DFT results

According to r2SCAN+rVV10, the short-circuited Re(0001)/Pca2_1-Hf0.5Zr0.5O2(111)/Re(0001) heterostructure (6-cation-layer ordered-alloy film, hcp Re coherently strained to it, single domain, atomically abrupt interfaces, cubic fluorite as the polarization reference) (remark: not checked against measurements) has a zero-field surface-normal polarization of the local structure at mid-thickness (cubic fluorite taken as P = 0) of 34.2 μC cm⁻², a D at the film center of 34.7 μC cm⁻², a relative change in out-of-plane lattice spacing from bulk to film center at the same in-plane lattice of 0.0 % and a mean bulk cation–anion polar displacement along the out-of-plane direction of 0.17 Å.
According to r2SCAN+rVV10, a hexagonal wurtzite Al0.86Sc0.14N(0001) slab between the Nb-terminated (111) surfaces of two NbN electrodes shorted together (ferroelectric: 8 cation layers, single domain, ordering: zigzag minority-cation chains, electrodes: rock-salt NbN strained to the ferroelectric, interfaces: abrupt) (remark: not checked against measurements) has a P⊥ (E = 0, mid-film structure, vs. layered hexagonal) of 127.4 μC cm⁻², a D at the film center of 130.1 μC cm⁻², a relative change in out-of-plane lattice spacing from bulk to film center at the same in-plane lattice of 0.4 % and a mean bulk cation–anion polar displacement along the out-of-plane direction of 0.56 Å.